DFT results

According to r2SCAN+rVV10, the reaction Si-N + H2O → Si-OH + H-N of one molecule with one Si-N bond in hydrogenated amorphous silicon carbonitride (a-SiCN:H, 39 at.% H, Si₃₆N₂₂C₂₈H₅₄ cell) (at one 1.77 Å bond picked for a low transition state, with the attacked Si bonded to 2 N and 2 C, and the leaving N to 1 H and 2 Si at angles of 116° and 118° to the bond, at the transition state) (remark: the glass is a bond-switching model; leaves out any barrier to the bond's final parting) has an imaginary frequency ω_i of the unstable mode in an otherwise rigid glass of 993 1/cm, an interatomic distance from the attacked Si center to the leaving-group N of 1.92 angstrom, a r(Si_attacked–O_molecule) of 1.97 angstrom, an interatomic distance between the reacting molecule's O and the migrating H of 1.18 angstrom and a distance of the transferred hydrogen atom from the leaving nitrogen atom of 1.33 angstrom.